Computed values

Task: estimate the r2SCAN result for CuInTiSe2S (Cmcm).
Answer: elastic stiffness C44 18.2 GPa, elastic stiffness C55 31.2 GPa and elastic stiffness C66 25.2 GPa

Q: What does r2SCAN+rVV10 give for TlCuScSe3 (P21/m)?
A: The average net Bader charge per Tl atom is 0.63 e, the average net Bader charge per Cu atom is 0.40 e, the average net Bader charge per Sc atom is 1.77 e and the average net Bader charge per Se atom is -0.93 e.

Q: What does r2SCAN give for Sn-119 Moessbauer spectrometry of Ba3In8Sn3 (No. 71)?
A: The mean IS (vs. CaSnO3 or SnO2) is 2.65 mm/s.

Task: estimate the r2SCAN+rVV10 result for BiNiTe (No. 156).
Answer: shear elastic modulus 20.2 GPa, elastic modulus 53.6 GPa, lateral contraction ratio ν 0.33, ρ_calc 9.28 g cm⁻³, hydrostatic bulk modulus 49.1 GPa and universal anisotropy index (5G_V/GR + KV/KR − 6) 1.8

Q: What does r2SCAN+U shifted to the HSE06 gap give for CeBrCl2 (No. 11)?
A: The n∞ is 1.84, the ε_inf is 3.37, the real part of the complex refractive index at 589 nm is 1.86, the birefringence in the long-wavelength limit is 0.056, the Δn(589 nm) is 0.060 and the Abbe value is 47.

Q: What does r2SCAN give for YSc2As3 (No. 71)?
A: The calculated band gap Eg is 0.0 eV.

Q: What does HSE06 give for Bi2PtIrO8 (No. 10)?
A: The largest sphere-integrated Ir moment magnitude is 0.72 μ_B and the largest sphere-integrated O moment magnitude is 0.11 μ_B.

Q: What does r2SCAN give for KBaOsO4 (I4mm)?
A: The electron DOS mass mde is 3.3 m₀, the effective DOS Nc (T = 300 K) is 1.5e+20 per cm³, the CB1–CB2 separation within the CBM spin channel is 0.37 eV, the hole mass is 4.0 m₀, the density-of-states mass md* for holes is 6.8 m₀ and the effective DOS Nv (T = 300 K) is 4.4e+20 per cm³.